| formula | system | theory | remark | specific resistance added to the clean boundary's [fΩ m²] | specific resistance [fΩ m²] | mean electron reflection probability [%] | Landauer conductance per area [×10¹⁵ S/m²] |
|---|---|---|---|---|---|---|---|
| Cu solute at the Ir Σ5(310)[001] STGB (fcc) | sitting substitutionally on Ir positions, solute excess counted as 4.28 solute atoms per nm² | r2SCAN + Landauer transport | this method missed its lab check on pure metals' clean boundaries; may not be converged | -0.052 | 0.737 | 60.1 | 0.8151 |
| P solute at the Σ19(331)[1-10] STGB in fcc Cu | sitting substitutionally on Cu positions, solute excess counted as 0.9 solute atoms per nm² | PBEsol + Landauer transport | the same calculation in r2SCAN missed its lab check on pure metals' clean boundaries; may not be converged | 0.039 | 0.291 | 25.2 | 0.8652 |
| Mg at the [1-10]-tilt Σ3 (112) coherent twin boundary in body-centered cubic W | sitting substitutionally on W positions, solute excess counted as 2.71 solute atoms per nm² | PBEsol with spin–orbit coupling + Landauer transport | the same calculation in r2SCAN missed its lab check on pure metals' clean boundaries; the functionals differ widely on the added resistance; may not be converged | 0.37 | 1.56 | 54.9 | 0.3523 |